1. α-cristobalite SiO2(101) with a single-silanol surface concentration of 4.9 × 10¹⁴ cm⁻², reaction O-AlEt(OH)* + H2O → O-Al(OH)2* + C2H6 (co-reactant's ligand exchange; following O-H* + AlEt3 → O-AlEt2* + C2H6 and then O-AlEt2* + H2O → O-AlEt(OH)* + C2H6; the grafted Al is bonded to one O and one OH of the surface), 1.63 nm² surface cell: transition-state theory on rev-vdW-DF2//r2SCAN+rVV10 (remark: r2SCAN+rVV10 missed its lab check on barriers) log10 of the rate of crossing the barrier in s⁻¹ (from the gas at 1 Torr, per free site, 200 °C) -0.8, log10 of the rate of crossing the barrier in s⁻¹ (from the gas at 1 Torr, per free site, 300 °C) -0.4, log10 of the rate of crossing the barrier in s⁻¹ (from the gas at 1 Torr, per free site, 400 °C) 0.0, log10 of the rate constant of crossing the barrier in s⁻¹ (from the adsorbed state, 100 °C) -3.2, log10 of the rate constant of crossing the barrier in s⁻¹ (from the adsorbed state, 200 °C) 0.2, log10 of the rate constant of crossing the barrier in s⁻¹ (from the adsorbed state, 300 °C) 2.3